decomposition of adsorbed COH to adsorbed OH and adsorbed atomic carbon on the Ru(10-11) surface by harmonic transition-state theory on optB88-vdW//rev-vdW-DF2 (remark: the same calculation in rev-vdW-DF2 missed its lab check on barriers) -> log10 of the forward rate constant in s⁻¹ (200 °C) 2.2, log10 of the forward rate constant in s⁻¹ (300 °C) 4.1, log10 of the forward rate constant in s⁻¹ (400 °C) 5.3, log10 of the backward rate constant in s⁻¹ (300 °C, per site at unit coverages) -2.1
ZnInGaO4 (R3m), point defect Cr_Zn, ordered model, charge +2, 2 unpaired electrons by DFT-PBEsol (remark: its small supercell probably lowers the symmetry) -> on-site force constant of Cr (softest direction) 19.7 eV/Å², on-site force constant of Cr (intermediate direction) 33.0 eV/Å², on-site force constant of Cr (stiffest direction) 33.0 eV/Å²
gaseous Ir(EtCp), name: (ethylcyclopentadienyl)iridium by binary-encounter-Bethe (BEB) theory on Hartree-Fock orbitals with an ωB97M-V threshold (remark: not checked against measurements; Hartree-Fock's electronic state may differ from DFT's) -> peak total electron-impact ionization cross section 22.8 Å², electron energy at the peak of the ionization cross section 72 eV
gaseous RhI2⁻, triplet, anion of: rhodium diiodide by ωB97X-D3(BJ) -> Hirshfeld charge on the Rh atom -0.03 e, Hirshfeld charge on each I atom -0.49 e, Hirshfeld spin population on the Rh atom 1.82, Hirshfeld spin population on each I atom 0.09
β′-AgZn (Pm-3m) by PBEsol + Boltzmann transport with electron-phonon scattering (remark: the same calculation in r2SCAN missed its lab check) -> phonon-limited resistivity at 295 K 5.23 μΩ cm, electron mean free path at 295 K, as ρλ over the phonon-limited resistivity 15.3 nm
parallel bilayer of HfS2 with its upper layer shifted 5/12 of the cell's long diagonal from AbC CaB stacking, sites lettered from the bottom, anions in capitals, AbC AbC is at 1/3 by r2SCAN+rVV10 (remark: not checked against measurements) -> energy relative to AbC AbC stacking 10.76 meV per unit cell, interlayer spacing between the facing atomic planes 3.093 Å
gaseous InMe2Cl by PBE0-D3(BJ) -> dipole moment 3.81 D, HOMO energy -7.59 eV, calculated HOMO-LUMO gap 6.36 eV, zero-point energy 189.0 kJ/mol, standard entropy at 298 K 370 J/(mol K), harmonic wavenumber of the strongest infrared band 755 cm-1
CH3-capped (101) facet of SiO2 in the α-cristobalite phase with 4.9 Si–CH3 bonds per nm², surface Si atom (bonded to 3 O, and to F of the adsorbate; 2.3 Å below the adsorbate-free surface's top heavy atom) beside reacted ClF3 (split into ClF (with no bond to the surface), CH3F (with CH3 from the slab, with no bond to the surface) and F (on Si)), coverage 0.61 per nm² by r2SCAN ΔSCF on r2SCAN+rVV10 geometries (remark: its lab check passed, but had no case like this; other products may be lower) -> core-level Si 2p3/2 binding energy (from the vacuum level of the adsorbate-free surface, calibrated to one measured line) 108.25 eV, core-level Si 2p3/2 binding-energy shift (relative to the substrate's own line) 0.78 eV, initial-state part of the Si 2p3/2 shift (relative to the substrate's own line) 0.58 eV, final-state (screening) part of the Si 2p3/2 shift (relative to the substrate's own line) 0.20 eV
free-standing fluorite-type CeO2 (Fm-3m) nanosheet with (110) faces and 5 cation layers, bare by r2SCAN+rVV10 (remark: not checked against measurements) -> surface energy (mean of both faces) 1.4 J/m2, energy relative to the bulk cubic (fluorite, Fm-3m) phase 752.9 meV per cation, magnitude of the difference between its faces' vacuum levels 0.00 eV
gaseous ScF, name: scandium monofluoride by PBE0-D3(BJ)//ωB97X-D3(BJ) (remark: not checked against measurements) -> vertical electron affinity 0.84 eV, adiabatic electron affinity 0.89 eV, anion vertical detachment energy 1.01 eV
amorphous In-Ga-Zn oxide (In:Ga:Zn = 3:1:1), O atom (bonded to 3 In; 3.43 Å from the defect) at an O vacancy (charge 0; the missing O was bonded to 3 In and 1 Ga; nearest metals In at 1.7 Å, Ga at 1.7 Å, In at 2.6 Å, In at 2.8 Å and In at 3.5 Å) by HSE06 on r2SCAN geometries (remark: such values missed their lab check; a learned potential made the glass) -> quadrupole coupling C_Q of ¹⁷O 5.85 MHz
Sb on Ge's site in free-standing monolayer GeS (puckered) by rev-vdW-DF2 (remark: a lower bound, as the guest's own compounds aren't counted; not checked against measurements) -> formation energy when neutral (Ge-rich, with Sb from solid Sb) 1.13 eV, formation energy when neutral (S-rich, with Sb from solid Sb) 0.67 eV